DFT results

With r2SCAN+rVV10, we obtain for chromium(II) orthosilicate (Cr2SiO4) (No. 70) a modulus of elasticity in shear of 71 GPa and a tensile modulus of 180 GPa.
Calculations on GaInAg2Te2Se2 (No. 5) with an optimally tuned hybrid (PBE-based) yield a tuned percentage of short-range HF exchange of 31.4 % and a spread Ω of the Wannier function used in the optimal tuning of 3.22 Å².
Calculations on the (001) facet of Mo4Sc3 (No. 139) with GGA-PBEsol yield a surface energy of 0.85 J m⁻².
Calculations on the (105) surface of Ta5W2 (I4/mmm) with r²SCAN yield a surface energy of 2.99 J m⁻².